Simulation summary

HSE06 hybrid DFT gives a C vacancy near the 4H-SiC/nitrided SiO2 interface, polar faces (3.2 Å into the 4H-SiC from interface 2, the C face, (000-1), of 4H-SiC against nitrided SiO2, at a site bonded to 4 Si) (remark: one site in one model; includes a wider rearrangement of the stack; the carrier is trapped on other atoms nearby; involves a charge that breaks a bond of the interface's own; this method missed its lab check) a Franck–Condon level for 0 → -1 above the valence band top of 4H-SiC of 3.04 eV, a lattice relaxation energy following the vertical 0 → -1 transition of 0.56 eV, a Franck–Condon level for -1 → 0 above the valence band top of 4H-SiC of 1.90 eV, a lattice relaxation energy following the vertical -1 → 0 transition of 0.58 eV and a configuration-coordinate difference ΔQ between the 0 and -1 charge states of 1.9 amu^½ Å.